Computed values

At the r²SCAN with half a core hole level, an O atom (neighbours Ga at 1.85 Å (which has 4 O), Ga at 1.87 Å (4 O), Zn at 1.96 Å (4 O)) in amorphous InGaZnO4 of low density (5.53 g/cm³) (defect-free, quenched sample 4, 1 eV broadening, energy scale calibrated to ZnO's measured peak) (remark: not checked against measurements; a learned potential made the glass) shows a peak cross-section of the O K-edge absorption (1st of 3 peaks) of 1.22 Mb, a peak cross-section of the O K-edge absorption (2nd of 3 peaks) of 1.05 Mb and a peak cross-section of the O K-edge absorption (3rd of 3 peaks) of 0.74 Mb.
According to r²SCAN with a full core hole, an O atom (neighbours In at 2.10 Å (which has 5 O), In at 2.11 Å (6 O), In at 2.15 Å (6 O)) in amorphous In-Ga-Zn-O (In:Ga:Zn = 5:1:3) (defect-free, quenched sample 1, 1 eV broadening, energy scale calibrated to ZnO's measured peak) (remark: not checked against measurements; a learned potential made the glass) has a peak cross-section of the O K-edge absorption (1st of 4 peaks) of 0.93 Mb, a peak cross-section of the O K-edge absorption (2nd of 4 peaks) of 0.76 Mb, a peak cross-section of the O K-edge absorption (3rd of 4 peaks) of 0.86 Mb and a peak cross-section of the O K-edge absorption (4th of 4 peaks) of 0.41 Mb.
At the r²SCAN with half a core hole level, an O atom (neighbours In at 2.06 Å (which has 5 O), In at 2.07 Å (6 O), In at 2.12 Å (5 O), Zn at 2.48 Å (5 O)) in amorphous In-Ga-Zn-O (In:Ga:Zn = 4:1:1) (defect-free, quenched sample 4, 1 eV broadening, energy scale calibrated to ZnO's measured peak) (remark: not checked against measurements; a learned potential made the glass) shows a peak cross-section of the O K-edge absorption (1st of 3 peaks) of 1.10 Mb, a peak cross-section of the O K-edge absorption (2nd of 3 peaks) of 0.87 Mb and a peak cross-section of the O K-edge absorption (3rd of 3 peaks) of 0.83 Mb.
According to r²SCAN with a full core hole, an O atom (neighbours In at 2.08 Å (which has 5 O), In at 2.13 Å (5 O), In at 2.13 Å (6 O)) in amorphous In-Ga-Zn-O (In:Ga:Zn = 2:2:1) (defect-free, quenched sample 1, 1 eV broadening, energy scale calibrated to ZnO's measured peak) (remark: not checked against measurements; a learned potential made the glass) has a peak cross-section of the O K-edge absorption (1st of 2 peaks) of 1.00 Mb and a peak cross-section of the O K-edge absorption (2nd of 2 peaks) of 0.70 Mb.
According to r²SCAN with half a core hole, an O atom (of a hydroxyl; neighbours Zn at 2.03 Å (which has 4 O), Zn at 2.11 Å (5 O), In at 2.28 Å (5 O); H at 1.002 Å; 1.0 Å from the defect) at interstitial H (charge +1; as a hydroxyl; nearest metals Zn at 2.4 Å, Zn at 2.5 Å, Zn at 2.7 Å, Ga at 2.9 Å and In at 2.9 Å) in amorphous In-Ga-Zn oxide (In:Ga:Zn = 1:3:6) (1 eV broadening, energy scale calibrated to ZnO's measured peak) (remark: not checked against measurements; a learned potential made the glass) has a peak cross-section of the O K-edge absorption (the only peak) of 1.48 Mb.
According to r²SCAN with half a core hole, an O atom (neighbours Ga at 1.90 Å (which has 4 O), In at 2.15 Å (6 O), In at 2.25 Å (5 O)) in amorphous In-Ga-Zn-O (In:Ga:Zn = 1:2:1) (defect-free, quenched sample 3, 1 eV broadening, energy scale calibrated to ZnO's measured peak) (remark: not checked against measurements; a learned potential made the glass) has a peak cross-section of the O K-edge absorption (1st of 3 peaks) of 1.10 Mb, a peak cross-section of the O K-edge absorption (2nd of 3 peaks) of 0.97 Mb and a peak cross-section of the O K-edge absorption (3rd of 3 peaks) of 0.38 Mb.
At the r²SCAN with a full core hole level, the mean spectrum of 8 random O atoms in amorphous In-Ga-Zn-O (In:Ga:Zn = 4:2:3) (defect-free, quenched sample 1, 1 eV broadening, energy scale calibrated to ZnO's measured peak) (remark: not checked against measurements; a learned potential made the glass) shows a peak cross-section of the O K-edge absorption (1st of 2 peaks) of 0.94 Mb and a peak cross-section of the O K-edge absorption (2nd of 2 peaks) of 0.70 Mb.
According to r²SCAN with half a core hole, an O atom (neighbours Ga at 1.86 Å (which has 4 O), Zn at 1.94 Å (4 O), In at 2.21 Å (5 O); 2.61 Å from the defect) at an O vacancy (charge +2; the missing O was bonded to 2 In and 2 Zn; nearest metals Zn at 2.4 Å, In at 2.4 Å, In at 2.4 Å, Zn at 2.9 Å and Zn at 3.4 Å) in amorphous In-Ga-Zn-O (In:Ga:Zn = 1:1:4) (1 eV broadening, energy scale calibrated to ZnO's measured peak) (remark: not checked against measurements; a learned potential made the glass) has a peak cross-section of the O K-edge absorption (1st of 2 peaks) of 1.18 Mb and a peak cross-section of the O K-edge absorption (2nd of 2 peaks) of 0.45 Mb.
According to r²SCAN with a full core hole, an O atom (neighbours Zn at 1.93 Å (which has 4 O), Zn at 1.98 Å (4 O), Zn at 2.05 Å (5 O), In at 2.09 Å (6 O)) in a-InZnO (In:Zn = 1:3) (defect-free, quenched sample 1, 1 eV broadening, energy scale calibrated to ZnO's measured peak) (remark: not checked against measurements; a learned potential made the glass) has a peak cross-section of the O K-edge absorption (1st of 3 peaks) of 0.82 Mb, a peak cross-section of the O K-edge absorption (2nd of 3 peaks) of 0.92 Mb and a peak cross-section of the O K-edge absorption (3rd of 3 peaks) of 0.40 Mb.
At the LAK with a full core hole on r²SCAN geometries level, an O atom (neighbours Zn at 1.87 Å (which has 4 O), Zn at 1.91 Å (4 O), In at 2.00 Å (5 O)) in a-InZnO (In:Zn = 1:1) (defect-free, quenched sample 1, 1 eV broadening, energy scale calibrated to ZnO's measured peak) (remark: not checked against measurements; a learned potential made the glass) shows a peak cross-section of the O K-edge absorption (1st of 4 peaks) of 0.88 Mb, a peak cross-section of the O K-edge absorption (2nd of 4 peaks) of 0.73 Mb, a peak cross-section of the O K-edge absorption (3rd of 4 peaks) of 0.46 Mb and a peak cross-section of the O K-edge absorption (4th of 4 peaks) of 0.41 Mb.
According to r²SCAN with half a core hole, an O atom (neighbours In at 2.08 Å (which has 5 O), In at 2.09 Å (6 O), In at 2.21 Å (5 O); 3.61 Å from the defect) at an O vacancy (charge 0; the missing O was bonded to 3 In; nearest metals In at 1.9 Å, In at 2.4 Å, In at 3.1 Å, In at 3.7 Å and In at 3.8 Å) in amorphous In2O3 (1 eV broadening, energy scale calibrated to ZnO's measured peak) (remark: not checked against measurements; a learned potential made the glass; the structure isn't a minimum in HSE06; it may ionize in a larger cell; includes a lasting rearrangement of the glass) has a peak cross-section of the O K-edge absorption (1st of 3 peaks) of 1.21 Mb, a peak cross-section of the O K-edge absorption (2nd of 3 peaks) of 0.78 Mb and a peak cross-section of the O K-edge absorption (3rd of 3 peaks) of 0.78 Mb.
At the r²SCAN with half a core hole level, an O atom (neighbours Ga at 1.81 Å (which has 4 O), Zn at 1.99 Å (5 O), Zn at 2.03 Å (4 O)) in amorphous In-Ga-Zn-O (In:Ga:Zn = 1:3:2) (defect-free, quenched sample 1, rearranged to a lower form, 1 eV broadening, energy scale calibrated to ZnO's measured peak) (remark: not checked against measurements; a learned potential made the glass) shows a peak cross-section of the O K-edge absorption (1st of 2 peaks) of 1.07 Mb and a peak cross-section of the O K-edge absorption (2nd of 2 peaks) of 0.88 Mb.
At the LAK with a full core hole on r²SCAN geometries level, an O atom (neighbours Zn at 2.02 Å (which has 4 O), Zn at 2.03 Å (4 O), In at 2.19 Å (6 O), In at 2.19 Å (6 O)) in amorphous In-Ga-Zn oxide (In:Ga:Zn = 2:1:2) (defect-free, quenched sample 2, 1 eV broadening, energy scale calibrated to ZnO's measured peak) (remark: not checked against measurements; a learned potential made the glass) shows a peak cross-section of the O K-edge absorption (1st of 3 peaks) of 1.24 Mb, a peak cross-section of the O K-edge absorption (2nd of 3 peaks) of 0.74 Mb and a peak cross-section of the O K-edge absorption (3rd of 3 peaks) of 0.47 Mb.
At the r²SCAN with half a core hole level, an O atom (neighbours Ga at 1.86 Å (which has 4 O), Ga at 1.87 Å (4 O), In at 2.12 Å (6 O)) in amorphous In-Ga-Zn-O (In:Ga:Zn = 2:1:1) (defect-free, quenched sample 2, 1 eV broadening, energy scale calibrated to ZnO's measured peak) (remark: not checked against measurements; a learned potential made the glass) shows a peak cross-section of the O K-edge absorption (1st of 2 peaks) of 1.31 Mb and a peak cross-section of the O K-edge absorption (2nd of 2 peaks) of 0.50 Mb.
According to r²SCAN with half a core hole, an O atom (neighbours In at 2.08 Å (which has 6 O), In at 2.14 Å (5 O), In at 2.15 Å (5 O), In at 2.63 Å (5 O); 2.65 Å from the defect) at an O vacancy (charge 0; the missing O was bonded to 3 In; nearest metals In at 1.8 Å, In at 1.8 Å, In at 2.1 Å, Ga at 3.6 Å and Zn at 3.7 Å) in amorphous In-Ga-Zn-O (In:Ga:Zn = 3:1:2) (1 eV broadening, energy scale calibrated to ZnO's measured peak) (remark: not checked against measurements; a learned potential made the glass) has a peak cross-section of the O K-edge absorption (1st of 3 peaks) of 1.21 Mb, a peak cross-section of the O K-edge absorption (2nd of 3 peaks) of 0.80 Mb and a peak cross-section of the O K-edge absorption (3rd of 3 peaks) of 0.54 Mb.
At the LAK with a full core hole on r²SCAN geometries level, an O atom (neighbours Ga at 1.89 Å (which has 4 O), Ga at 2.09 Å (5 O), In at 2.16 Å (6 O), In at 2.21 Å (5 O)) in amorphous In-Ga oxide (In:Ga = 1:1) (defect-free, quenched sample 3, 1 eV broadening, energy scale calibrated to ZnO's measured peak) (remark: not checked against measurements; a learned potential made the glass) shows a peak cross-section of the O K-edge absorption (1st of 4 peaks) of 0.89 Mb, a peak cross-section of the O K-edge absorption (2nd of 4 peaks) of 0.81 Mb, a peak cross-section of the O K-edge absorption (3rd of 4 peaks) of 0.78 Mb and a peak cross-section of the O K-edge absorption (4th of 4 peaks) of 0.36 Mb.
According to r²SCAN with half a core hole, an O atom (neighbours Ga at 1.86 Å (which has 4 O), Zn at 1.97 Å (4 O), In at 2.04 Å (5 O); 3.13 Å from the defect) at an O vacancy (charge 0; the missing O was bonded to 1 In and 2 Ga; nearest metals Ga at 1.5 Å, Ga at 1.6 Å, In at 2.3 Å, Zn at 3.1 Å and Ga at 3.4 Å) in amorphous In-Ga-Zn-O (In:Ga:Zn = 1:1:2) (1 eV broadening, energy scale calibrated to ZnO's measured peak) (remark: not checked against measurements; a learned potential made the glass) has a peak cross-section of the O K-edge absorption (1st of 2 peaks) of 1.12 Mb and a peak cross-section of the O K-edge absorption (2nd of 2 peaks) of 0.64 Mb.
According to r²SCAN with a full core hole, an O atom (neighbours Ga at 1.85 Å (which has 4 O), Ga at 1.88 Å (4 O), Ga at 1.92 Å (4 O); 2.38 Å from the defect) at an O vacancy (charge +2; the missing O was bonded to 3 Ga; nearest metals Ga at 2.4 Å, Ga at 2.4 Å, Ga at 3.0 Å, Ga at 3.2 Å and Ga at 3.5 Å) in amorphous Ga2O3 (1 eV broadening, energy scale calibrated to ZnO's measured peak) (remark: not checked against measurements; a learned potential made the glass; includes a lasting rearrangement of the glass) has a peak cross-section of the O K-edge absorption (1st of 3 peaks) of 1.35 Mb, a peak cross-section of the O K-edge absorption (2nd of 3 peaks) of 0.89 Mb and a peak cross-section of the O K-edge absorption (3rd of 3 peaks) of 0.41 Mb.
According to LAK with a full core hole on r²SCAN geometries, an O atom (neighbours Ga at 1.87 Å (which has 4 O), Ga at 1.91 Å (4 O), In at 2.22 Å (6 O), In at 2.46 Å (6 O); 2.22 Å from the defect) at an O vacancy (charge +2; the missing O was bonded to 1 In and 2 Ga; nearest metals Ga at 2.0 Å, In at 2.1 Å, Ga at 2.3 Å, Zn at 2.7 Å and In at 3.4 Å) in amorphous In-Ga-Zn-O (In:Ga:Zn = 3:1:1) (1 eV broadening, energy scale calibrated to ZnO's measured peak) (remark: not checked against measurements; a learned potential made the glass) has a peak cross-section of the O K-edge absorption (1st of 2 peaks) of 1.44 Mb and a peak cross-section of the O K-edge absorption (2nd of 2 peaks) of 0.88 Mb.
According to LAK with a full core hole on r²SCAN geometries, an O atom (neighbours Zn at 1.90 Å (which has 4 O), In at 2.10 Å (6 O), In at 2.16 Å (6 O)) in amorphous In-Ga-Zn oxide (In:Ga:Zn = 5:1:6) (defect-free, quenched sample 2, 1 eV broadening, energy scale calibrated to ZnO's measured peak) (remark: not checked against measurements; a learned potential made the glass) has a peak cross-section of the O K-edge absorption (1st of 2 peaks) of 1.13 Mb and a peak cross-section of the O K-edge absorption (2nd of 2 peaks) of 0.77 Mb.